GGA-PBEsol run on single Al adatom at an A-type step on Al(111) with W in every other edge site (remark: the same calculation in r2SCAN+rVV10 missed its lab check on metal adatoms; probably depends on the cell's size; the added element's arrangement is assumed; one such structure, met by chance) finished: Ead from the free atom, after surface incorporation or rearrangement = -4.245 eV
r2SCAN+rVV10 run on isolated W adatom on 2 ML of pseudomorphic Cu on Ir(111) (remark: this method missed its lab check on metal adatoms; functionals disagree on its spin; the added element's arrangement is assumed; one such structure, met by chance) finished: Ead from the free atom, after surface incorporation or rearrangement = -5.227 eV
r2SCAN+rVV10 run on isolated Pt_ad on Cl:Si(100)-(2×1) (one Si–Cl bond per dimer atom) (remark: this method missed its lab check on metal adatoms; one such structure, met by chance) finished: Ead from the free atom, after surface incorporation or rearrangement = -5.421 eV